First-principles data

Formula & System & Functional & Remark & Work function [eV] \\
\hline
FeI$_{2}$ & atomically thin sheet & LDA & - & 5.2 \\
Zr$_{2}$WVSe$_{8}$ & atomically thin sheet & GGA-PBEsol & - & 5.1 \\
VTe2 & sheet & revPBE & - & 4.4 \\
TaSnSe4 & sheet, +4.8% biaxial strain in its plane & r²SCAN & - & 5.5 \\
VSnS$_{2}$Se$_{2}$ & atomically thin sheet & LDA & - & 5.9 \\
TiSSe & atomically thin sheet & GGA-PBEsol & doubtful & 5.5 \\
SbNbTe$_{4}$ & atomically thin sheet, uniaxially strained in-plane by +1%, normal to a shortest lattice vector & GGA-PBEsol & doubtful & 4.4 \\
TaMoO4 & sheet, -1.5% biaxial strain in its plane & GGA-PBEsol & - & 7.4 \\
MoReSe$_{4}$ & atomically thin sheet, uniaxial ε = +0.75% along the shortest lattice translation & optB88-vdW & - & 4.6 \\
ordered ZrSnTe$_{1.5}$Se$_{2.5}$ & atomically thin sheet & HSE & doubtful: this k-mesh is coarse for a metal & 5.4 \\
ordered TiTe$_{1.5}$S$_{0.5}$ & atomically thin sheet & LDA & doubtful & 5.2 \\
ScGeInTe$_{4}$ & atomically thin sheet & LDA & doubtful & 5.3 \\
TaWTe$_{4}$ & atomically thin sheet, ε$_{biax}$ = +3% in plane & GGA-PBE & - & 4.9 \\
Ge3S5Te & sheet, on the lattice of Hf3S5Te & GGA-PBE & doubtful & 5.7 \\
NbSe$_{2}$ & atomically thin sheet, uniaxial ε = +1% along the shortest lattice translation & rev-vdW-DF2 & - & 5.1 \\
AgGaSSe & atomically thin sheet & HSE & doubtful: this k-mesh is coarse for a metal & 5.8 \\
NbMoTe$_{4}$ & atomically thin sheet, ε$_{biax}$ = +4% in plane & LDA & - & 5.4 \\
ordered W$_{0.5}$Mo$_{0.5}$Te$_{2}$ & atomically thin sheet & r²SCAN & - & 4.5 \\
ZrSnSe$_{4}$ & atomically thin sheet & GGA-PBE & - & 5.9 \\
InGaSTe$_{2}$ & atomically thin sheet, at the lattice parameters of InSbSTe$_{2}$ & HSEsol & doubtful: this k-mesh is coarse for a metal & 5.7 \\
ordered CdSn$_{0.5}$Ge$_{0.5}$S$_{2}$ & atomically thin sheet & LDA & doubtful & 4.4 \\
WMo2ReS8 & sheet, +2.4% biaxial strain in its plane & GGA-PBE & - & 4.4 \\
NiO & sheet, +2% biaxial strain in its plane & MS2 & - & 4.8 \\
SbVSe4 & sheet & HSEsol & doubtful: this k-mesh is coarse for a metal & 5.8 \\
ReMo₂S₅Se & two-dimensional (2D) nanosheet, +2% uniaxial strain along a shortest lattice vector, other dimensions held & WC & doubtful & 4.4 \\
TiSnS4 & sheet & GGA-PBEsol & doubtful & 6.4 \\
CuSnO$_{2}$ & atomically thin sheet, ε$_{biax}$ = -0.75% in plane & GGA-PBE & - & 5.0 \\
SnSeTe & sheet & GGA-PBEsol & - & 5.3 \\
Ge & atomically thin sheet & GGA-PBEsol & doubtful & 4.8 \\
ordered ZrSSe$_{0.5}$Te$_{0.5}$ & atomically thin sheet & GGA-PBEsol & - & 5.0 \\
SnHgSeTe & atomically thin sheet & rev-vdW-DF2 & doubtful & 4.9 \\
Mo2V2Se3Te5 & sheet & r²SCAN & doubtful & 4.8 \\